Simulation summary

[optB88-vdW] GeSiCSn (space group P3m1), (0001) biaxial strain, ε = -2%: density of states within about 0.2 eV of the Fermi level = 0.051 states/eV per atom, energy relative to the unstrained cell = 11.28 meV/atom, mean in-plane stress, positive in tension = -4.852 GPa
[MACE-MPA-0 (machine-learned potential)] In₃P₂As (space group I4̄m2): formation energy = -0.24 eV per atom
[SevenNet-l3i5 (machine-learned potential)] CuCdPdLa (space group F4̄3m): formation energy = -0.43 eV per atom
[r²SCAN] ordered NiSi₀.₂₅Ge₀.₇₅ (space group Pmn2₁): formation energy = -0.32 eV per atom